First-principles data

Calculations on monoclinic lutetium aluminum niobium oxide (Lu2AlNbO7) [Cm] with SCAN yield a theoretical smallest direct gap of 4.580 eV. Calculations on triclinic C6H12Cl2HgN4O3 [P-1] with LDA yield a theoretical smallest direct gap of 2.741 eV.